DFT results

## ZrSe5 (Cmcm, no. 63)
rVV10 results
ΔEf: -0.7 eV per atom

## Ba3SrIr2O9 (P-3m1)
GGA-PBEsol results
ΔEf: -2.0 eV per atom

## MnNi2 (I4_1/amd, no. 141)
MACE-MPA-0 (machine-learned potential) results
ΔEf: -0.1 eV per atom

## Sc4PdCu2Ga (R-3m, no. 166)
r2SCAN+rVV10 results
ΔEf: -0.6 eV per atom

## CaLa2Pd2 (P4/mbm)
HSE06 hybrid DFT results
remark: doubtful: it includes the strain energy of another functional's geometry
ΔEf: -0.8 eV per atom

## CePtBi (F-43m, no. 216)
GGA-PBEsol results
ΔEf: -0.9 eV per atom

## Mg2Pb3Se3TeS (Imm2, no. 44)
DFT-LDA results
remark: doubtful: it includes the strain energy of another functional's geometry
ΔEf: -0.7 eV per atom

## KSrRhH6 (F-43m, no. 216)
PET-OMat-S (machine-learned potential) results
ΔEf: -0.5 eV per atom